r2SCAN with HSE06 band edges predicts that the point defect N_{B} in Sr2CaBN3 [#123] (remark: further charges may be stable) has a zero phonon line (hole capture at charge -1) of 1.39 eV, a relaxation energy (hole capture at charge -1) of 0.94 eV, a mean phonon energy (hole capture at charge -1) of 97 meV and a classical barrier to nonradiative capture (hole capture at charge -1) of 0.05 eV.

HSE gives F on C's site next to interstitial N in 4H-SiC [P63mc] (remark: F_C–N_i(+2) can rearrange into a lower defect; F_C–N_i can rearrange into a lower defect) a transition level above valence band (+2/+1) of 0.13 eV and a transition level below conduction band (+2/+1) of 3.01 eV.

r2SCAN+rVV10 with HSE06 band edges predicts that the point defect Nb_{Ge} in α-germanium telluride [#160] has a unpaired electrons (charge +2) of 1, a unpaired electrons (charge +1) of 2 and a unpaired electrons (charge 0) of 3.

r2SCAN+rVV10 gives Ba3NbP3O [Pnma] a theoretical band gap of 1.35 eV.

r²SCAN gives a (01-12)-oriented surface of Sr3GaRhO6 [#167] (terminated by a half-occupied layer of SrGa over O) an outer atoms move out from slab middle (Sr) of -0.04 Å and an outer atoms move out from slab middle (Ga) of -0.11 Å.

r²SCAN gives the point defect V_{Al}⁰ in bcc aluminum (at the Al-rich extreme) a defect formation energy of 0.04 eV. In experiments on Al (fcc, Fm-3m), the vacancy formation energy is 0.67 eV.

r2SCAN with HSE06 band edges predicts that Tb on Ag's site in AgMgVO4 [Pnma] (remark: further charges may be stable) has a zero phonon line (hole capture at charge +1) of 2.51 eV, a relaxation energy (hole capture at charge +1) of 0.92 eV, a mean phonon energy (hole capture at charge +1) of 69 meV, a lower bound on the Huang Rhys factor (hole capture at charge +1) of 13.4, a classical barrier to nonradiative capture (hole capture at charge +1) of 0.68 eV and an emission peak if radiative (hole capture at charge +1) of 1.59 eV.

r²SCAN gives a (110)-oriented surface of C15 ZrZn2 (terminated by Zn over ZrZn and, on the other side, terminated by ZrZn over Zn) a mean surface energy of 1.77 J/m² and a mean tensile surface stress averaged over directions of 1.3 N/m.

r2SCAN+rVV10 with HSE06 band edges gives Ti vacancy in Ba2TiS4 [P21/m] a transition level above valence band (+2/0) of 1.29 eV, a transition level below conduction band (+2/0) of 2.01 eV, a transition level above valence band (0/-2) of 1.92 eV, a transition level below conduction band (0/-2) of 1.38 eV, a transition level above valence band (-2/-4) of 3.08 eV and a transition level below conduction band (-2/-4) of 0.23 eV.

HSE gives a (010)-oriented surface of CuGaTeSe [#9] (terminated by GaTeSe over Cu, from the bulk band edges) an electron affinity of 3.99 eV.

r²SCAN predicts that Ti6O2N [P-31m] has a volume of 12.1 Å³ per atom.

r2SCAN with HSE06 band edges predicts that the point defect La_{Y} in Y6SeO12 [#148] (remark: further charges may be stable) has an emission width at 300 K (hole capture at charge -4) of 0.50 eV.

r2SCAN+rVV10 predicts that a (001)-oriented surface of Cu2MgSnTe4 [#121] (terminated by a half-occupied layer of Cu over 2 Te) has an outer atoms move out from slab middle (Cu) of -1.34 Å.

r2SCAN+rVV10 gives a random alloy of ZnSn0.125Ge0.875As2 [I-42d] a mean nearest neighbour distances (Sn–As) of 2.58 Å and a mean nearest neighbour distances (Ge–As) of 2.44 Å.

r2SCAN+rVV10 with HSE06 band edges gives Li on Mg's site in MgCdZn2Te4 [I-42m] a transition level above valence band (0/-1) of 0.07 eV and a transition level below conduction band (0/-1) of 2.17 eV.

r2SCAN with HSE06 band edges gives Al on Ga's site in Ga3AlN4 [Cm] (site 2a at 0 0 0, in the growth that favours it most) a formation energy with Fermi level at valence band top (charge 0) of -0.07 eV.

r²SCAN gives interstitial Co (Co_{i}) diffusion in β-gallium oxide (triply positive) (remark: r2SCAN's barrier changed by -0.31 eV from the smaller supercell to the larger, so it may not be converged in the cell's size; At the highest saddle the closed shell isn't the lowest electronic state; If the spin changes on the way, to 4 unpaired electrons, the barrier in r2SCAN in the smaller cell could be as low as 1.05 eV; In r2SCAN, in the smaller cell, this record's own spin lies at only 0.96 eV at the highest saddle of the path with 4 unpaired electrons; If the spin changes on the way, to 2 unpaired electrons, the barrier in r2SCAN could be as low as 0.83 eV; If the spin changes on the way, to 2 unpaired electrons, the barrier in HSE06 could be as low as 0.78 eV; In r2SCAN, in the smaller cell, this record's own spin lies at only 0.80 eV at the highest saddle of the path with 2 unpaired electrons; this method missed its lab check) a migration barrier (along [0 1 0]) of 1.86 eV.

r²SCAN predicts that interstitial Ar (Ar_{i}) diffusion in zinc blende cadmium telluride (net charge 0) has a migration barrier (in all three dimensions) of 0.92 eV.

r2SCAN with HSE06 band edges gives Li4TaNb3O12 [#146] (remark: only lower bounds) a p type limit above valence band of 2.22 eV and a n type limit below conduction band of 0.53 eV.

r²SCAN gives a (010)-oriented surface of Gd3NbO7 [#2] (terminated by a half-occupied layer of O over 2 O, 2 Gd, 2 Gd, 2 O, 2 O and 2 O, from the bulk band edges) an ionization potential of 5.74 eV.

r2SCAN with HSE06 band edges gives the point defect V_{O} in defect spinel Zn2Ti3O8 (24e (0.11, 0.14, 0.39)) (remark: further charges may be stable) an emission width at 300 K (hole capture at charge 0) of 0.66 eV.

r²SCAN gives a (010)-oriented surface of AgCuGeSe3 [#9] (terminated by 2 Se over CuGe) a surface energy of 0.34 J/m².

HSE gives a (011)-oriented surface of KSb2(PO4)(SO4)2 [#2] (terminated by K over O, from the bulk band edges) an ionization potential of 6.91 eV.

r²SCAN predicts that a (010)-oriented surface of YPtAl2 [#63] (terminated by Y over 2 Al) has a surface energy of 1.46 J/m².